At the GGA-PBEsol level, a neutral missing O atom (V_O) in Ba4In2O (No. 11) (28-atom host supercell) shows an electronic density of states near the Fermi level (within about 0.4 eV) of 0.876 states/eV per atom.
According to N12, the (11-20) surface of TaVMoC2 (R3m) (6.0 Å film) has an electron work function of 3.6 eV.
At the r²SCAN level, TaH2 (111) (No. 225) (film thickness 20.8 Å) shows an electron work function of 4.0 eV.
According to DFT-LDA, a (010) film of In5Ge (about 8 Å thick, with Ga for the outermost In) has a calculated band gap of 0.0 eV.